Computed values

With r2SCAN, of the electrons alone, at long wavelengths, we obtain for tetragonal TlSe a birefringence of 0.317 and a refr. index of 3.280.
With r2SCAN+rVV10, we obtain for Cs2P3 [Fmmm] a ΔE<sub>f</sub> of -0.62 eV atom⁻¹.
With r2SCAN meta-GGA, we obtain for HfZrN2Se [P-3m1] (temperature: 300) a lattice contribution to the thermal conductivity at room temperature, maximized over direction (Boltzmann equation, r2SCAN functional) of 18.24 W m⁻¹ K⁻¹, an isotope-pure κ<sub>ph</sub> at room temperature, averaged over directions (BTE, r2SCAN) of 15.47 W m⁻¹ K⁻¹, a four-phonon scattering rate of heat-carrying phonons normalized to their total rate at room temperature (Boltzmann equation, r2SCAN functional) of 5 % and a r2SCAN BTE mean free path Λ<sub>50</sub> at 50% thermal conductivity accumulation at room temperature of 35.7 nm.
With a calculation of effective masses (r2SCAN on HSE06's structure, without spin-orbit coupling), we obtain for the strontium gallium niobium oxide Sr<sub>2</sub>GaNbO<sub>6</sub> [I4/m] a ⟨m<sub>h</sub>*⟩ of 1.87 m_e, an electron density-of-states effective mass of 5.73 m_e, an electron effective mass in the lightest direction of 1.28 m_e, a heaviest principal electron mass of 2.48 m_e, an energy separation to the next conduction band at the CBM of 0.00 eV and a valence-band DOS effective mass of 6.58 m_e.
With r2SCAN, of the electrons alone, at long wavelengths, we obtain for Ba(N<sub>3</sub>)<sub>2</sub> [R-3m] a refr. index of 1.661 and a birefringence of 0.513.
Calculations on the calcium iron nitride CaFeN<sub>2</sub> [I-42d] with r2SCAN meta-GGA yield a ΔE<sub>f</sub> of -0.55 eV atom⁻¹.
Calculations on the cesium thallium bismuth bromide Cs<sub>2</sub>TlBiBr<sub>6</sub> [P4/m] with r2SCAN+rVV10 yield a ΔE<sub>f</sub> of -1.33 eV atom⁻¹.
Calculations on KIn4 [I4/mmm] with r2SCAN meta-GGA yield a ΔE<sub>f</sub> of -0.26 eV atom⁻¹.